Computed values

crystal & theory & remark & result \\
\hline
single Ni atom adsorbed on the Ru(0001) surface at a biaxial tensile strain of 3% & r2SCAN+rVV10 & - & nearest Ru neighbor distance in the transition-state geometry of the most favorable hop 2.34 Å; height above the topmost atom of the clean surface at the saddle point of the lowest-barrier hop 1.76 Å; Bader charge at the transition state for the most favourable hop 0.06 e; magnitude of the adatom's Hirshfeld magnetic moment (spin only) at the easiest hop's transition state 1.10 μB \\
a single Co adatom on one layer of pseudomorphic Ru on Ir(111) & r2SCAN+rVV10 & the added element's arrangement is assumed & nearest-neighbour distance to Ru at the preferred adsorption site 2.40 Å; height h at the preferred adsorption site, above the top atom of the clean surface 1.73 Å; Bader charge at the lowest-energy site 0.22 e; abs(ms) of the adatom from Hirshfeld partitioning, lowest-energy adsorption site 2.26 μB; ΔE_hcp-fcc -0.207 eV \\
isolated Co adatom on 2 ML of pseudomorphic Ru on Cu(111) & PBEsol & the adatom is partly embedded, or the surface buckles under it; probably depends on the cell's size; the added element's arrangement is assumed & nearest-neighbour distance to Ru at the preferred adsorption site 2.41 Å; height h at the preferred adsorption site, above the top atom of the clean surface 1.80 Å; Bader charge at the lowest-energy site 0.18 e; abs(ms) of the adatom from Hirshfeld partitioning, lowest-energy adsorption site 1.79 μB \\